Sc5PdNi4(110) surface [No. 123], thickness t = 8.9 Å by r2SCAN -> average distance from each atom to its closest neighbor 2.596 Å, slab thickness between the outermost nuclei 6.919 Å, smallest interatomic separation 2.496 Å
NaCl-type InSe(001) surface, thickness t = 8.7 Å by r2SCAN -> average distance from each atom to its closest neighbor 2.922 Å, slab thickness between the outermost nuclei 6.081 Å, smallest interatomic separation 2.910 Å
InAl4As4Sb(11-20) surface [No. 160], thickness t = 4.1 Å by HSE06 -> average distance from each atom to its closest neighbor 2.441 Å, slab thickness between the outermost nuclei 2.940 Å, smallest interatomic separation 2.391 Å
Ba3WO6(010) surface [No. 12], thickness t = 9.1 Å by HSE06 -> average distance from each atom to its closest neighbor 2.119 Å, slab thickness between the outermost nuclei 8.550 Å, smallest interatomic separation 1.806 Å
MgZrCo(110) surface [No. 63], thickness t = 12.4 Å by r2SCAN -> average distance from each atom to its closest neighbor 2.516 Å, slab thickness between the outermost nuclei 11.77 Å, smallest interatomic separation 2.290 Å
Fe3Co2Ni3(110) surface [No. 99], thickness t = 6.9 Å by PBEsol -> average distance from each atom to its closest neighbor 2.396 Å, slab thickness between the outermost nuclei 5.281 Å, smallest interatomic separation 2.347 Å
BaSr2Ca3(110) surface [No. 123], thickness t = 6.5 Å by r2SCAN -> average distance from each atom to its closest neighbor 3.933 Å, smallest interatomic separation 3.917 Å
Ba3Pd2Ge4, (110)-oriented film, ~8 Å thick, indexed on the ordered crystal's axes, outermost Pd replaced by Ni by PBEsol -> average distance from each atom to its closest neighbor 2.614 Å, out-of-plane distance between the outermost atoms 6.564 Å, distance from a substituted site to the nearest host atom in the film 2.287 Å
Mo2CoB2, (100)-oriented film, approx. thickness 11 Å, Ni instead of the outermost Co by PBEsol -> average distance from each atom to its closest neighbor 2.051 Å, out-of-plane distance between the outermost atoms 9.403 Å, distance from a substituted site to the nearest host atom in the film 2.019 Å
HfIr2Zn [Fm-3m], (110) surface, 11.0 Å film by r2SCAN -> average distance from each atom to its closest neighbor 2.657 Å, slab thickness between the outermost nuclei 9.450 Å, smallest interatomic separation 2.586 Å
orthorhombic NiGe [Pnma], (001) surface, 11.5 Å film by r2SCAN -> average distance from each atom to its closest neighbor 2.334 Å, slab thickness between the outermost nuclei 10.48 Å, smallest interatomic separation 2.310 Å
Co3Pd3Ni(11-20) surface [No. 160], thickness t = 6.5 Å by PBEsol -> average distance from each atom to its closest neighbor 2.417 Å, slab thickness between the outermost nuclei 5.439 Å, smallest interatomic separation 2.285 Å
YCo4Sn6 [I-42m], (100) surface, 9.9 Å film by PBEsol -> average distance from each atom to its closest neighbor 2.522 Å, slab thickness between the outermost nuclei 8.988 Å, smallest interatomic separation 2.315 Å
MoRuGe [P-6m2], (11-20) surface, 6.3 Å film by r2SCAN -> average distance from each atom to its closest neighbor 2.525 Å, slab thickness between the outermost nuclei 4.823 Å, smallest interatomic separation 2.395 Å
MoRuNi, (010) film, about 8 Å thick (on the ordered crystal's own axes), with Co for the outermost Ni by PBEsol -> average distance from each atom to its closest neighbor 2.508 Å, out-of-plane distance between the outermost atoms 6.245 Å, distance from a substituted site to the nearest host atom in the film 2.473 Å
Pt4Pd3Sb(100) surface [No. 139], thickness t = 7.9 Å by r2SCAN -> average distance from each atom to its closest neighbor 2.709 Å, slab thickness between the outermost nuclei 6.177 Å, smallest interatomic separation 2.663 Å
ErAuSn [P63mc], (10-10) surface, 4.0 Å film by PBEsol -> average distance from each atom to its closest neighbor 2.802 Å, slab thickness between the outermost nuclei 3.368 Å, smallest interatomic separation 2.691 Å
TaNiGa(100) surface [No. 107], thickness t = 11.4 Å by r2SCAN -> average distance from each atom to its closest neighbor 2.492 Å, slab thickness between the outermost nuclei 9.900 Å, smallest interatomic separation 2.401 Å
ScTi2N3(010) surface [No. 71], thickness t = 8.6 Å by r2SCAN -> average distance from each atom to its closest neighbor 2.079 Å, slab thickness between the outermost nuclei 6.536 Å, smallest interatomic separation 1.972 Å
La3AuGa3Ge2(10-10) surface [No. 189], thickness t = 18.9 Å by r2SCAN -> average distance from each atom to its closest neighbor 2.810 Å, slab thickness between the outermost nuclei 18.09 Å, smallest interatomic separation 2.577 Å
MnNi2Cu [I4/mmm], (100) surface, 5.4 Å film by PBEsol -> average distance from each atom to its closest neighbor 2.436 Å, slab thickness between the outermost nuclei 3.684 Å, smallest interatomic separation 2.384 Å
Bi3Se3O(0001) surface [No. 176], thickness t = 15.1 Å by r2SCAN -> average distance from each atom to its closest neighbor 2.492 Å, slab thickness between the outermost nuclei 12.14 Å, smallest interatomic separation 2.213 Å
TiPdNiAu(100) surface [No. 119], thickness t = 7.7 Å by r2SCAN -> average distance from each atom to its closest neighbor 2.605 Å, slab thickness between the outermost nuclei 6.096 Å, smallest interatomic separation 2.534 Å
PdHg(001) surface [No. 198], thickness t = 5.2 Å by r2SCAN -> average distance from each atom to its closest neighbor 2.676 Å, slab thickness between the outermost nuclei 3.298 Å, smallest interatomic separation 2.676 Å